compound	space group	system	theory	density of states within about 0.4 eV of the Fermi level [states/eV per atom]
cubic ordered Cs0.25Rb0.75	Fm-3m	cesium-site strontium, on 1 of 8 sublattice sites	PBEsol	0.956